DFT results

r2SCAN meta-GGA run on Al2PN in P-4m2 (remark: doubtful: it includes the strain energy of another functional's geometry) finished: energy of mixing ΔE_mix (reference states: AlN and AlP, both in space group F-43m) = 309.7 meV/atom